Simulation summary

Crystal	Space group	Method	Result
AgBiO(AsO4)	C2/c	r2SCAN	⟨q_Bader⟩(Ag) 0.76 e; ⟨q_Bader⟩(Bi) 2.32 e; ⟨q_Bader⟩(As) 2.80 e; ⟨q_Bader⟩(O) -1.17 e
GaSn	Pmmn	r2SCAN	imaginary part of the interband dielectric function at 0.5 eV 82; imaginary part of the interband dielectric function at 0.75 eV 60; imaginary part of the interband dielectric function at 1 eV 48; imaginary part of the interband dielectric function at 1.25 eV 59; imaginary part of the interband dielectric function at 1.5 eV 68; imaginary part of the interband dielectric function at 2 eV 34
BLa3O9Te	No. 173	r2SCAN	energy separation between the two highest valence bands 0.00 eV
BSiTa4	No. 124	r2SCAN	imaginary part of the interband dielectric function at 0.5 eV 43; imaginary part of the interband dielectric function at 0.75 eV 38; imaginary part of the interband dielectric function at 1 eV 31; imaginary part of the interband dielectric function at 1.25 eV 27; imaginary part of the interband dielectric function at 1.5 eV 26; imaginary part of the interband dielectric function at 2 eV 24